{"formula": "hexagonal ZrB2 (zirconium diboride)", "sg": "P6/mmm", "case": "Re in solid solution, rich limits set by the pure elements or spontaneous vacancies, ignoring other compounds", "xc": "optB86b-vdW on r2SCAN geometries", "remark": "not checked against measurements; may not be converged with the cell's size; this route is in doubt", "equilibrium activation energy of diffusion as an interstitial, from its most stable site (Zr-rich) [eV]": 9.67, "equilibrium activation energy of diffusion as an interstitial, from its most stable site (B-rich) [eV]": 12.83}